First-principles data

GaCu₃S₄ (I4̄2m, No. 121) by Boltzmann equation in r2SCAN -> mode-averaged phonon linewidth normalized by frequency at 300 K with the r2SCAN meta-GGA 2.0 %
rubidium lithium molybdate (Cc, No. 9) by Boltzmann equation in r2SCAN -> mode-averaged phonon linewidth normalized by frequency at 300 K with the r2SCAN meta-GGA 14.0 %